Simulation summary

compound & symmetry & system & method & remark & energy of formation [eV] \\
\hline
trigonal Ba$_3$O$_9$Sc$_2$Ta & P$\bar{3}$m1 & neutral Sc vacancy (V$_\text{Sc}$), 30-atom host supercell, chemical potentials taken from the elemental phases & WC & doubtful: it includes the strain energy of another functional's geometry & 14.61 \\
rhombohedral MoS$_3$Se$_7$Ta$_4$ & R3m & neutral S vacancy (V$_\text{S}$) (site 3 of 3), 45-atom host supercell, chemical potentials taken from the elemental phases & HSE06+D3(BJ) & doubtful: it includes the strain energy of another functional's geometry & 3.46 \\
HfSnS3Te & Cm & neutral S vacancy (site 6 of 6), 24-atom cell, from the pure elements & HSE06+D3(BJ) & doubtful: it includes the strain energy of another functional's geometry & 5.12 \\
Sc3GaO & Pm-3m & neutral O vacancy, 40-atom cell, from the pure elements & HSE06 & doubtful: it includes the strain energy of another functional's geometry & 6.60 \\